crystal, system, theory, remark, thermodynamic threshold energy at 0 K [eV]
electron-attachment-induced NH2 loss from gas-phase Sb(NH2)3 giving Sb(NH2)2⁻, -, r2SCAN-D4//ωB97X-D3(BJ), not checked against measurements, 1.94
process NiH2(g) + e⁻ → NiH(g) + H⁺(g) + 2e⁻, -, CCSD(T)//ωB97X-D3(BJ), not checked against measurements; a ground state's spin is unsure, 15.52
gas-phase dissociative ionization e⁻ + AlCl(OEt) → AlCl⁺ + OEt + 2 e⁻, -, CCSD(T)//ωB97X-D3(BJ), not checked against measurements; a structure keeps a stray imaginary mode, 12.09
F⁻ production by DEA to gas-phase InHFCl with InHCl as the neutral fragment, -, r2SCAN-D4//ωB97X-D3(BJ), not checked against measurements, 1.44
the gas-phase dissociative ionization e⁻ + ReBr4 → ReBr3⁺ + Br + 2 e⁻, -, ωB97M-V//ωB97X-D3(BJ), not checked against measurements, 10.66
dissociative attachment process e + CH2FCF3 → H + CF3CHF⁻ in the gas phase, "parent molecule: 1,1,1,2-tetrafluoroethane", r2SCAN-D4//ωB97X-D3(BJ), not checked against measurements, 2.79
process HONO(g) + e⁻ → NO2(g) + H⁺(g) + 2e⁻, parent molecule: nitrous acid, r2SCAN-D4//ωB97X-D3(BJ), -, 16.56
gas-phase dissociative electron attachment e⁻ + SiCp → Si + Cp⁻, -, PBE0-D3(BJ)//ωB97X-D3(BJ), not checked against measurements, 1.42
process WF6(g) + e⁻ → WF5(g) + F⁺(g) + 2e⁻, -, PBE0-D3(BJ)//ωB97X-D3(BJ), not checked against measurements, 22.38
the gas-phase dissociative ionization e⁻ + SiH2(OMe2) → SiH(OMe2) + H⁺ + 2 e⁻, -, PBE0-D3(BJ)//ωB97X-D3(BJ), not checked against measurements, 16.79
Bi(NH2)⁺ + NH2⁻ channel in the electron-impact ion-pair dissociation of gas-phase Bi(NH2)2, -, PBE0-D3(BJ)//ωB97X-D3(BJ), not checked against measurements, 8.75
gas-phase ion-pair formation e⁻ + Sc(SiMe3)Cl2 → ScCl2⁻ + SiMe3⁺ + e⁻, -, r2SCAN-D4//ωB97X-D3(BJ), not checked against measurements, 7.03